Simulation summary

SevenNet-l3i5 (machine-learned potential) predicts that pyrochlore yttrium hafnate (Fd-3m) has a ΔE_f of -3.6 eV atom⁻¹.
PBE predicts that trigonal InGaSb2 (P3m1) has a ΔE_f of -0.1 eV atom⁻¹.
r2SCAN predicts that cubic In4HgMgS8 (F-43m) has a ΔE_f of -0.9 eV atom⁻¹.
PBEsol gives NiAs-type AlAs (P63/mmc) a ΔE_f of -0.3 eV atom⁻¹. Measurements on AlAs (F-43m) find a formation enthalpy of -116.3 kJ/mol, or -0.6027 eV/atom (298.15 K).
optB86b-vdW gives tetragonal barium tungsten oxide (remark: doubtful: it includes the strain energy of another functional's geometry) a ΔE_f of -2.8 eV atom⁻¹. Experiment gives it a formation enthalpy of -1703 kJ/mol (298 K).
rev-vdW-DF2 gives hexagonal TaWTe4 (P-6m2) a ΔE_f of -0.2 eV atom⁻¹.
MACE-MPA-0 (machine-learned potential) predicts that monoclinic Sn3Ge2Si4C3 (Cm) (remark: doubtful: it relaxed to a cell whose proportions differ from the given one's by over 8%) has a ΔE_f of 0.4 eV atom⁻¹.
PBEsol predicts that trigonal Sn2SiGe3 (P3m1) has a ΔE_f of 0.1 eV atom⁻¹.